Calculated properties

## Hf3ZrN4 in Cmmm
DFT (PBEsol) results
ΔEf: -1.89 eV atom⁻¹

## BiIn₂SbTe₆ in Cm, monoclinic, +6.75% [100]/[010] shear strain
OFR2 results
theoretical band gap: 0.00 eV

## Hf₃Zr₂S₆Se₄ in P3m1, trigonal, under 2 GPa
rVV10 results
remark: without LO-TO splitting
maximum zone-center phonon frequency (no LO-TO splitting): 332 cm^-1

## Cu3AsTe4 in I-42m
DFT-LDA results
electronic DOS in a window of about ±0.2 eV centered on the Fermi energy: 0.442 states/eV per atom